{"compound": "rhombohedral LuCo", "space_group": "R-3m, no. 166", "method": "DFT-HSE06", "net spin moment [μ_B/atom]": 0.80}
{"compound": "monoclinic RuFeP2", "space_group": "P2_1/m, no. 11", "method": "DFT-PBEsol", "net spin moment [μ_B/atom]": 0.06}
{"compound": "Ta2MnPd9", "space_group": "P4/mmm", "method": "r2SCAN+rVV10", "net spin moment [μ_B/atom]": 0.42}
{"compound": "tetragonal Pd5Ni2Sb", "space_group": "I4/mmm, no. 139", "method": "DFT-PBEsol", "net spin moment [μ_B/atom]": 0.17}
{"compound": "rhombohedral MnRu2Ga", "space_group": "R-3m, no. 166", "system": "-0.75% equibiaxial strain in (10-10)", "method": "DFT-HSE06", "net spin moment [μ_B/atom]": 0.00}
{"compound": "cubic Cr2AgS4", "space_group": "Fd-3m, no. 227", "system": "noncollinear tetrahedral spin configuration", "method": "DFT-HSE06", "net spin moment [μ_B/atom]": 0.00}
{"compound": "rhombohedral Nb3VCrN5", "space_group": "R3m, no. 160", "method": "MS0", "net spin moment [μ_B/atom]": 0.41}
{"compound": "hexagonal CrAl5", "space_group": "P-62m, no. 189", "method": "DFT-PBEsol", "net spin moment [μ_B/atom]": 0.19}
{"compound": "CuMoF6", "space_group": "P-3", "method": "WC", "net spin moment [μ_B/atom]": 0.29}
{"compound": "tetragonal H4Pb2CuO4I2", "space_group": "P4mm, no. 99", "method": "DFT-HSE06", "net spin moment [μ_B/atom]": 0.08}
{"compound": "triclinic CuAs2O6", "space_group": "P-1, no. 2", "system": "using the CuV2O6 cell parameters", "method": "LC-ωPBE", "net spin moment [μ_B/atom]": 0.11}
{"compound": "tetragonal Sc4ZrFe5", "space_group": "P4/mmm, no. 123", "system": "P = 2 GPa", "method": "r2SCAN+rVV10", "net spin moment [μ_B/atom]": 0.68}
{"compound": "rhombohedral LaRu2FeO6", "space_group": "R3, no. 146", "system": "-1.2% equibiaxial strain in (0001)", "method": "DFT-PBEsol", "net spin moment [μ_B/atom]": 0.30}
{"compound": "RbCeS2", "space_group": "R-3m", "system": "+6.75% shear strain between [11-20] and [0001]", "method": "DFT-r2SCAN", "net spin moment [μ_B/atom]": 0.25}
{"compound": "Ru2Co2Ag", "space_group": "I4mm", "method": "DFT-PBEsol", "remark": "doubtful", "net spin moment [μ_B/atom]": 0.22}
{"compound": "rhombohedral Hf4Mn2Fe3Co3", "space_group": "R-3m, no. 166", "method": "DFT-HSE06", "net spin moment [μ_B/atom]": 1.13}
{"compound": "trigonal HfV2SSe5", "space_group": "P3m1, no. 156", "system": "using the HfZr2SSe5 cell parameters", "method": "TASK", "net spin moment [μ_B/atom]": 0.24}
{"compound": "Zr4VCrN6", "space_group": "C2/m", "method": "DFT-HSE06", "net spin moment [μ_B/atom]": 0.27}
{"compound": "Dy2CuGa", "space_group": "P4/mmm", "system": "-2.25% uniaxial strain along [001], other dimensions held", "method": "DFT-PBEsol", "remark": "not the ground state", "net spin moment [μ_B/atom]": 2.35}
{"compound": "tetragonal RuCu4Au4", "space_group": "I4/mmm, no. 139", "method": "DFT-PBEsol", "net spin moment [μ_B/atom]": 0.07}
{"compound": "tetragonal Mn2CoZnC", "space_group": "P4/mmm, no. 123", "method": "DFT (LDA)", "net spin moment [μ_B/atom]": 0.66}
{"compound": "tetragonal Ca2NiN2", "space_group": "I4/mmm, no. 139", "system": "+1.2% [001]/[110] shear strain", "method": "DFT-HSE06", "net spin moment [μ_B/atom]": 0.00}
{"compound": "orthorhombic TbOF", "space_group": "Cmme, no. 67", "method": "N12", "net spin moment [μ_B/atom]": 0.00}
{"compound": "hexagonal CeAuGe", "space_group": "P6_3mc, no. 186", "system": "-0.8% equibiaxial strain in (11-20)", "method": "DFT-r2SCAN", "net spin moment [μ_B/atom]": 0.33}